When an O atom (bonded to 1 In, 1 Ga and 2 Zn; 2.74 Å from the defect) at interstitial H (charge +1; as a hydroxyl; nearest metals In at 2.4 Å, In at 2.6 Å, Zn at 2.8 Å, Zn at 2.8 Å and Ga at 2.8 Å) in amorphous InGaZnO4 cooled from the melt at 270 K/ps is calculated with LAK on r2SCAN geometries (remark: such values missed their lab check; a learned potential made the glass), the oxygen-17 quadrupolar coupling C_Q is -2.38 MHz.